Simulation summary

single TiOCl2 sheet adopting the NbOI2 crystal structure, homogeneous switching at fixed cell
functional: r2SCAN
remark: not checked against measurements
switching barrier: 132.34 meV per 8-atom cell